First-principles data

| Compound | Functional | Mixing energy relative to Ni and Cu in the Fm-3m structure [meV atom⁻¹] |
|---|---|---|
| L12 CuNi3 | MEAM (force field) | 30.00 |